Calculated properties

## Ag5Au3Si2 (Pmma, no. 51), NM calculation
r²SCAN results
density ρ: 10.96 g cm⁻³
cohesion energy: 3.41 eV atom⁻¹
DOS at E_F: 0.212 per eV per atom

## ScGe3N5 (Pnma, no. 62)
r²SCAN results
density ρ: 4.93 g cm⁻³
ΔE vs. competing phases: 72 meV per atom
cohesion energy: 4.94 eV atom⁻¹

## HoTi3Sn (Pmma, no. 51)
r²SCAN results
density ρ: 6.69 g cm⁻³
ΔE vs. competing phases: 22 meV per atom
DOS at E_F: 0.68 per eV per atom

## Cu2NiSnS4 (Fmm2, no. 42)
r²SCAN results
density ρ: 4.68 g cm⁻³
ΔE vs. competing phases: 25 meV per atom
cohesion energy: 3.87 eV atom⁻¹
DOS at E_F: 0.17 per eV per atom

## Cu3Sn2 (P-6m2, no. 187)
r²SCAN results
density ρ: 8.27 g cm⁻³
cohesion energy: 3.51 eV atom⁻¹
DOS at E_F: 0.334 per eV per atom

## TiMo4S8 (F-43m, no. 216)
r²SCAN results
density ρ: 4.80 g cm⁻³
ΔE vs. competing phases: 55 meV per atom
cohesion energy: 4.91 eV atom⁻¹

## Sr2FeCo3Si4 (Cm, no. 8)
r²SCAN results
density ρ: 5.17 g cm⁻³
cohesion energy: 4.51 eV atom⁻¹
DOS at E_F: 0.36 per eV per atom

## In2WN2 (P6_3/mmc, no. 194)
r²SCAN results
density ρ: 9.54 g cm⁻³
cohesion energy: 4.75 eV atom⁻¹
DOS at E_F: 0.26 per eV per atom